Calculated properties

formula; symmetry; system; theory; remark; electron affinity χ [eV]
Tl2ZrBr6; R-3; sheet, 2 layers; r2SCAN+rVV10; -; 4.0
(11-20)-oriented CaZrO3 surface; R3c, no. 161; 8.4 Å film; r2SCAN meta-GGA; -; 1.9
orthorhombic ZnGeN2; Pna21; (010) surface, 16.0 Å film; LAK; -; 4.0
orthorhombic CuGeO3; Pmma, no. 51; sheet, 2 layers; HSE12; not the ground state; 4.6
K3Cl2I; P-3m1; (11-20) surface, 11.4 Å film; r2SCAN+D3(BJ); -; 1.1
(001)-oriented CsAgTeS3 surface; P21/c, no. 14; 12.2 Å film; r2SCAN meta-GGA; -; 4.3
InGaTe3; P21/c; (001) surface, 11.0 Å film; MS1; -; 4.2
(010)-oriented Ba2HfOS3 surface; Immm, no. 71; 12.4 Å film; TM; -; 2.8